When NbTi3C4 (Pmmm) is calculated with rev-vdW-DF2, the density of states within about 0.2 eV of the Fermi energy is 0.259 states/eV per atom. When Ti2Zr3WC3 (P3m1) is calculated with PBEsol, the density of states within about 0.2 eV of the Fermi energy is 0.810 states/eV per atom. When O2Sc2Te (P-3m1) is calculated with AM05, the density of states within about 0.2 eV of the Fermi energy is 0.125 states/eV per atom. We ran mBEEF on AuCu (P-6m2) and found that its density of states within about 0.2 eV of the Fermi energy is 0.283 states/eV per atom and its ⟨vF⟩ is 11.66 10⁵ m/s.